W(110) with a (2×1) array of threefold-coordinated O adatoms at a coverage of 0.5 ML, reaction Ru(EtCp)2 → C14H17Ru* + H* (by C-H scission, with the H going to the surface's O; Ru(EtCp)2 = bis(ethylcyclopentadienyl)ruthenium), 1.13 nm² supercell, gas pressure 10 Pa | transition-state theory on rev-vdW-DF2//r2SCAN+rVV10 (remark: this method missed its lab check on sticking probabilities; with estimated vibrations) | log10 of the forward rate constant from the adsorbed state (s⁻¹) at 250 °C 9.3
bare Co(0001) surface, reaction MoCl5 → MoCl5* (between the inhibitors) at a full inhibitor layer of butylphosphonic acid (bound by BuPO3H2 → PC4H10O3* + ½ H2; 5.4 per nm²), less one molecule per cell,, 1.47 nm² supercell, gas pressure 10 Pa | transition-state theory on rev-vdW-DF2//r2SCAN+rVV10 (remark: not checked against measurements; each molecule is taken to wait as the bound ion; from a constrained structure, not a true saddle; the adsorbed precursor is ionized, so this holds only at about one per cell; the inhibitors move aside, over an unknown barrier; the top may be a constrained point on the way into the layer; with estimated vibrations) | log10 of the forward rate constant from the adsorbed state (s⁻¹) at 400 °C 0.8
amorphous HfO2 with 6.7 OH/nm², reaction O-[C3H9Si]* + InMe3 → O-InMe2* + [C3H9Si]Me (InMe3 = trimethylindium) at a full inhibitor layer of (dimethylamino)trimethylsilane (bound by SiMe3(NMe2) + H* → SiC3H9* + C2H7N; 2.5 per nm²), less one molecule per cell,, 1.19 nm² supercell, gas pressure 10 Pa | transition-state theory on HSE06-D3(BJ)//r2SCAN+rVV10 (remark: not checked against measurements; one patch of a glass that a learned potential made; with estimated vibrations) | log10 of the forward rate constant from the adsorbed state (s⁻¹) at 250 °C -11.9
bare Cu(111) surface, reaction HfCp(NMe2)3 → C11H22HfN3* + H* (by C-H scission; HfCp(NMe2)3 = (cyclopentadienyl)tris(dimethylamido)hafnium) at a full inhibitor layer of octylphosphonic acid (bound by OctPO3H2 → PC8H18O3* + ½ H2; 5.4 per nm²), less one molecule per cell,, 1.48 nm² supercell, gas pressure 10 Pa | transition-state theory on optB88-vdW//r2SCAN+rVV10 (remark: not checked against measurements; a surface atom is drawn up, over an unknown barrier; from a constrained structure, not a true saddle; its electronic state is in doubt; the reference layer relaxed to a lower form; with estimated vibrations) | log10 of the forward rate constant from the adsorbed state (s⁻¹) at 250 °C -30.3